crystal, space group, case, theory, result
monoclinic ScBrI2, Cm, -, LDA, E_f -1.60 eV atom⁻¹
hexagonal YSi2, P6/mmm, -, TPSS, electronic DOS in a window of about ±0.2 eV centered on the Fermi energy 0.570 states/eV per atom; average Fermi velocity 7.172 10⁵ m/s
BaVPO6, P312, on the lattice of BaVAsO6, B3PW91, calculated direct band gap 2.988 eV
KCuO, I4/mmm, "+3% biaxial strain in the (001) plane, other dimensions held", PBEsol, lowest ω_opt(Γ) (< 0 if imaginary) 63.72 cm^-1